Calculated properties

Calculations on a neutral In monovacancy (VIn) (site 1 of 2) in ordered Cs0.5K0.5InI2 in P2/m (32-atom supercell, elemental reference states) with HSE06 (remark: doubtful: it includes the strain energy of another functional's geometry) yield a defect formation energy of 1.23 eV.
Calculations on a neutral Ga-on-P antisite (next to 3 Ga and 1 In) in In2Ga4P3Sb3 in P3m1 (48-atom cell, from the pure elements) with AM05 (remark: doubtful: it includes the strain energy of another functional's geometry) yield a defect formation energy of 1.24 eV.
Calculations on a neutral S monovacancy (VS) (site 3 of 5) in Mg1 S5 Se1 Zn5 in P3m1 (36-atom supercell, elemental reference states) with HSE06 (remark: doubtful: it includes the strain energy of another functional's geometry) yield a defect formation energy of 4.11 eV.
Calculations on a neutral Se monovacancy (VSe) in ordered SnS0.75Se0.25Te in Cm (48-atom supercell, elemental reference states) with PBEsol (remark: doubtful) yield a defect formation energy of 0.99 eV.
With N12, we obtain for a neutral Se-on-S antisite (SeS) (next to 1 Hg and 3 Zn) in ordered Hg0.5Zn0.5S0.5Se0.5 in Pm (32-atom supercell, elemental reference states) (remark: doubtful: it includes the strain energy of another functional's geometry) a defect formation energy of -0.04 eV.
Calculations on a neutral La monovacancy (VLa) in Co2 In4 La3 in P3 (27-atom supercell, elemental reference states) with HSE06 (remark: doubtful: it includes the strain energy of another functional's geometry) yield a defect formation energy of -1.75 eV.
With HSE06, we obtain for a neutral Ag-on-Sc antisite (AgSc) (next to 7 Ag, 1 Ir and 6 Sc) in Ag5 Ir1 Sc6 in Immm (24-atom supercell, elemental reference states) (remark: doubtful: it includes the strain energy of another functional's geometry) a defect formation energy of 0.80 eV.
With PBEsol, we obtain for a neutral In monovacancy (VIn) (site 1 of 4) in Ga1 In4 N6 Sc1 in Cm (36-atom supercell, elemental reference states) a defect formation energy of 6.49 eV.
With rVV10, we obtain for a neutral Te monovacancy (VTe) (next to 1 Bi and 5 Sb) in Bi1 Sb5 Se6 Te3 in P1 (30-atom supercell, elemental reference states) a defect formation energy of 1.37 eV.
With HSE06, we obtain for a neutral Rh-on-Si antisite (RhSi) in Rh5 Si1 Zr1 in P4/mmm (28-atom supercell, elemental reference states) (remark: doubtful: it includes the strain energy of another functional's geometry) a defect formation energy of 5.15 eV.
With r2SCAN, we obtain for a neutral Sb-on-Hf antisite (SbHf) in C1 Hf1 Sb1 Zr1 in P63mc (32-atom supercell, elemental reference states) a defect formation energy of 5.13 eV.
Calculations on a neutral Ga-on-As antisite (GaAs) in As1 Ga4 N2 P1 in Pm (32-atom supercell, elemental reference states) with r2SCAN yield a defect formation energy of 1.36 eV.